ordered In0.25Al0.75As0.5Sb0.5 (R3m), P = 1.5 GPa by PET-OMAD-S (machine-learned potential) (remark: without LO-TO splitting) => highest phonon wavenumber at q = 0 (without LO–TO splitting) 359 cm-1
Sc4PAs3 (Cmmm), +3% uniaxial strain along [010], other dimensions held by PET-OMat-S (machine-learned potential) => min. optical phonon freq. at Γ (imag. as negative) 108.8 cm-1
rock-salt CsBr by PET-OMAD-S (machine-learned potential) => bulk modulus K 12 GPa; vs measured: CsBr (CsCl structure, Pm-3m): bulk modulus = 15.93 GPa (298 K, from single-crystal elastic constants)
FePdOTe (P4/nmm) by DFT-r2SCAN (remark: doubtful: it relaxed to a cell whose proportions differ from the given one's by over 8%) => formation enthalpy -0.69 eV/atom
AgAu2Y3 (P4/mmm) by PET-MAD-S 1.6 (machine-learned potential) => formation enthalpy -0.73 eV/atom
Sc4Bi3Te (Cmmm) by r2SCAN+SOC => density of states N(E) averaged over approximately EF ± 0.4 eV 0.414 states/eV per atom
ordered Zn0.5Hg0.5Se0.5S0.25Te0.25 (Pm) by Stillinger-Weber (force field) => aggregate shear-wave velocity VS 1.916 km/s, Debye temperature derived from elastic moduli 216.1 K
Sn2PbBeTe4 (P2/m) by DFT-PBEsol => min. optical phonon freq. at Γ (imag. as negative) -198.6 cm-1
Li2SOH2 (Pmn2_1) by MACE-MPA-0+D3(BJ) (machine-learned potential) => min. optical phonon freq. at Γ (imag. as negative) 94.90 cm-1
Bi2SrS4 (Cmcm) by DFT-HSE06 => a 4.025 Å, lattice parameter b 13.32 Å, c-axis lattice parameter 13.67 Å, ρ_calc 5.744 g/cm³, mean nearest-neighbour distance 2.782 Å
BaAu2Sn2 (P21/m) by PET-OMat-S (machine-learned potential) (remark: without LO-TO splitting) => highest phonon wavenumber at q = 0 (without LO–TO splitting) 138 cm-1
Ga2In2Ba (I4/mmm), P = 6 GPa by DFT-r2SCAN => min. optical phonon freq. at Γ (imag. as negative) 52.77 cm-1